Calculated properties

| Formula | Symmetry | System | Theory | Remark | Result | lab value |
|---|---|---|---|---|---|---|
| Sc-Pd compound Sc3Pd2 | R-3, no. 148 | W(Sc) (10-fold site), 1/18 substitution | r2SCAN meta-GGA | - | lattice constant a 8.181 Å; lattice constant c 15.32 Å; mean distance from the doped site to its 10 nearest neighbours 2.978 Å; change in volume per atom -1.444 % | - |
| K2NaAlP2 | Ibam | Hg substituting for Na, 10% Hg | r2SCAN meta-GGA | - | lattice constant a 6.637 Å; lattice constant b 14.58 Å; lattice constant c 6.266 Å; mean distance from the doped site to its 12 nearest neighbours 3.174 Å; change in volume per atom 0.358 % | - |
| sodium azide | R-3m, no. 166 | O(N) (4-fold site), 1/39 substitution | r2SCAN meta-GGA | - | lattice constant a 3.604 Å; lattice constant c 15.26 Å; change in volume per atom -0.284 % | - |
| Si6C5Ge | C222, no. 21 | B(C) (site 3 of 3), 1/20 substitution | r2SCAN meta-GGA | - | lattice constant a 4.552 Å; lattice constant b 13.75 Å; lattice constant c 4.551 Å; mean distance from the doped site to its 4 nearest neighbours 1.999 Å; change in volume per atom 0.615 % | - |
| potassium vanadium antimonide | P6/mmm, no. 191 | - | r2SCAN meta-GGA | - | lattice constant a 5.452 Å; lattice constant c 9.210 Å | - |
| Sn2Si5Ge7 | P1, no. 1 | As(Ge) (site 2 of 7), 1/14 substitution | r2SCAN meta-GGA | - | lattice constant a 4.042 Å; lattice constant b 9.038 Å; lattice constant c 9.905 Å; mean distance from the doped site to its 4 nearest neighbours 2.544 Å; change in volume per atom 0.278 % | - |
| Ca-Y-Al compound Ca3YAl8 | P3m1, no. 156 | Ti(Ca) (next to 12 Al and 4 Ca), 1/9 substitution | r2SCAN meta-GGA | - | lattice constant a 5.588 Å; lattice constant c 9.043 Å; mean distance from the doped site to its 16 nearest neighbours 3.237 Å; change in volume per atom -2.388 % | - |
| Hf-Pd-Cu compound Hf2PdCu | P4/mmm, no. 123 | Zr(Hf), 1/16 substitution | r2SCAN meta-GGA | - | lattice constant a 3.271 Å; lattice constant c 6.503 Å; mean distance from the doped site to its 14 nearest neighbours 3.048 Å; change in volume per atom 0.213 % | - |
| rutile VO2 | P42/mnm | Ru substituting for V, 12.5% Ru | r2SCAN meta-GGA | doubtful | lattice constant a 4.569 Å; lattice constant c 2.825 Å; mean distance from the doped site to its 6 nearest neighbours 1.996 Å; change in volume per atom 1.100 % | - |
| Ta-Fe compound TaFe | Pm-3m, no. 221 | - | r2SCAN meta-GGA | - | lattice constant a 3.062 Å | - |
| In2Al5GeSb6 | P1, no. 1 | near configuration | r2SCAN meta-GGA | - | lattice constant a 7.617 Å; lattice constant b 7.612 Å; lattice constant c 15.83 Å; shortest distance between the two Ge atoms 4.192 Å | - |
| 2H-barium nickel trioxide | P6_3/mmc, no. 194 | - | HSE06 hybrid DFT | - | lattice constant a 5.646 Å; lattice constant c 4.774 Å | a = 5.629, c = 4.811 Å (2H-BaNiO3 type) |
| Te3Se4 | C2/m, no. 12 | - | r²SCAN+D3(BJ) | - | lattice constant a 12.75 Å; lattice constant b 3.869 Å; lattice constant c 9.327 Å | - |
| Mo4Se5Te3 | Cm | S substituting for Se (site 1 of 5), 10% S | r²SCAN+D3(BJ) | - | lattice constant a 27.46 Å; lattice constant b 3.378 Å; lattice constant c 5.845 Å; mean distance from the doped site to its 3 nearest neighbours 2.420 Å; change in volume per atom -0.809 % | - |
| Fe13Ge3 | Pm-3m | Zn substituting for Ge, 1 in 6 | r2SCAN meta-GGA | - | lattice constant a 5.773 Å; mean distance from the doped site to its 8 nearest neighbours 2.510 Å; change in volume per atom 0.358 % | - |
| barium calcium ruthenium oxide (Ba2CaRuO6) | Fm-3m, no. 225 | Cd(Ca), 1/4 substitution | r2SCAN meta-GGA | not the ground state | lattice constant a 8.335 Å; mean distance from the doped site to its 6 nearest neighbours 2.243 Å; change in volume per atom -0.307 % | - |
| pyrochlore calcium pyroniobate | - | Cr(Nb), 1/8 substitution | r2SCAN meta-GGA | - | lattice constant a 10.37 Å; mean distance from the doped site to its 6 nearest neighbours 1.879 Å; change in volume per atom -1.835 % | - |
| W-Al compound WAl5 | P6_322, no. 182 | - | r2SCAN meta-GGA | - | lattice constant a 4.870 Å; lattice constant c 8.826 Å | - |
| ordered Cd0.5Zn0.5I2 | P-4m2, no. 115 | Ga(Zn), 1/4 substitution | r²SCAN+D3(BJ) | - | lattice constant a 4.297 Å; lattice constant c 12.76 Å; mean distance from the doped site to its 4 nearest neighbours 2.803 Å; change in volume per atom 1.955 % | - |
| Sc2Ga2AlN5 | R3m | - | r2SCAN meta-GGA | - | lattice constant a 3.059 Å; lattice constant c 36.86 Å | - |
| In5N2As2Sb | R3m | - | r2SCAN meta-GGA | - | lattice constant a 4.040 Å; lattice constant c 51.08 Å; density 6.029 g/cm³; mean distance to the nearest neighbour 2.382 Å; shortest distance between two atoms 2.137 Å | - |
| cubic rhenium(VI) oxide | - | N(O), 2.08% N-doped | r2SCAN meta-GGA | - | lattice constant a 3.748 Å; mean distance from the doped site to its 2 nearest neighbours 1.805 Å; change in volume per atom 0.161 % | - |
| Ca-Ag-Cd compound Ca5Ag2Cd | Fmmm, no. 69 | Hg(Ag), 1/8 substitution | r2SCAN meta-GGA | - | lattice constant a 11.47 Å; lattice constant b 11.46 Å; lattice constant c 14.87 Å; mean distance from the doped site to its 9 nearest neighbours 3.181 Å; change in volume per atom 0.442 % | - |
| gamma-indium(II) selenide | R3m, no. 160 | Cl(Se) (site 1 of 2), 1/14 substitution | r²SCAN+D3(BJ) | - | lattice constant a 4.036 Å; lattice constant c 25.25 Å; mean distance from the doped site to its 3 nearest neighbours 2.721 Å; change in volume per atom 0.510 % | - |
| Y-Rh-Pd compound Y2RhPd | P4/mmm, no. 123 | - | r2SCAN meta-GGA | - | lattice constant a 3.454 Å; lattice constant c 6.927 Å | - |
| Cs2Ge3Te5 | C2/m, no. 12 | Ba(Cs), 1/6 substitution | r2SCAN meta-GGA | - | lattice constant a 17.06 Å; lattice constant b 4.532 Å; lattice constant c 11.24 Å; mean distance from the doped site to its 11 nearest neighbours 3.988 Å; change in volume per atom -1.890 % | - |
| Fe-Ni-Ga compound Fe4NiGa2 | R-3m, no. 166 | - | r2SCAN meta-GGA | - | lattice constant a 4.061 Å; lattice constant c 17.69 Å | - |
| titanium tantalum silicide (TiTa2Si2) | P4/mbm, no. 127 | - | r2SCAN meta-GGA | - | lattice constant a 6.626 Å; lattice constant c 3.494 Å; density 10.09 g/cm³; mean distance to the nearest neighbour 2.504 Å; shortest distance between two atoms 2.390 Å | - |
| lanthanum zinc germanide (La2Zn3Ge) | Pmm2, no. 25 | Hg(Zn) (next to 2 Ge and 1 Zn), 1/12 substitution | r2SCAN meta-GGA | - | lattice constant a 4.227 Å; lattice constant b 4.370 Å; lattice constant c 7.719 Å; mean distance from the doped site to its 3 nearest neighbours 2.688 Å; change in volume per atom 1.358 % | - |
| Sc5SiS4 | I4/m, no. 87 | Ga(Si), 1/4 substitution | r2SCAN meta-GGA | - | lattice constant a 8.343 Å; lattice constant c 5.264 Å; mean distance from the doped site to its 6 nearest neighbours 2.636 Å; change in volume per atom 0.129 % | - |
| europium lanthanum iodide (EuLaI4) | C2/c, no. 15 | Sr(Eu), 1/4 substitution | DFT (PBEsol) | - | lattice constant a 10.06 Å; lattice constant b 14.52 Å; lattice constant c 7.449 Å; mean distance from the doped site to its 8 nearest neighbours 3.375 Å; change in volume per atom 0.641 % | - |
| MgCd2Hg2Te5 | Cm | In substituting for Cd (site 2 of 2), 1 in 6 | r2SCAN meta-GGA | - | lattice constant a 15.38 Å; lattice constant b 4.665 Å; lattice constant c 11.35 Å; mean distance from the doped site to its 4 nearest neighbours 2.859 Å; change in volume per atom 1.214 % | - |